- wurtzite AlN (P63mc), Ge on Al's site next to interstitial H, charge -1, spin 1/2, about Cs symmetry, nucleus: Al with 4 N at 1.87 to 1.90 Å, 6.23 Å from the atom with the most spin, mean of 2 alike: r²SCAN on HSE06 geometries (remark: this charge is never the stable one; rough, as it's sensitive to the k-mesh; the isotropic part lacks core polarization) isotropic component of the aluminum-27 hyperfine interaction 8.37 MHz, ²⁷Al anisotropic hyperfine constant b (A∥ = a + 2b) 0.14 MHz
- alpha-Al₂O₃ (R-3c), Bi-for-Al substitution, charge -1, spin 1/2, about C3 symmetry, nucleus: Al with 6 O at 1.88 to 1.99 Å, 3.2 Å from the atom with the most spin: DD-PBE0 on HSE06 geometries (remark: the isotropic part lacks core polarization) isotropic component of the aluminum-27 hyperfine interaction -1.68 MHz, ²⁷Al anisotropic hyperfine constant b (A∥ = a + 2b) 2.08 MHz